Computed values

r2SCAN gives N₂Zr₃ (R3̄c, rhombohedral) a calculated band gap of 0.0 eV.
r2SCAN predicts that Fe2SBr2 (C2) has a density of 4.56 g/cm³, an energy above competing phases of 26 meV/atom and a cohesive energy of 3.62 eV/atom.
r2SCAN+U gives CoCuF₇Sc (P1̄, triclinic) a volume of 12 Å³ per atom.
PET-MAD, harmonic, on a structure that the potential relaxed and DFT didn't gives SbSe₄Y (C2/m, monoclinic) a lowest optical phonon at Γ (negative if imaginary) by a learned potential of 28 cm⁻¹, a highest phonon at Γ without the LO shift by a learned potential of 281 cm⁻¹, a lowest phonon among the waves that double the cell (negative if imaginary) by a learned potential of 18 cm⁻¹, a most imaginary phonon (negative, or 0 if there is none) by a learned potential of 0 cm⁻¹, a top of the phonon spectrum by a learned potential of 284 cm⁻¹ and a mean phonon frequency by a learned potential of 125 cm⁻¹.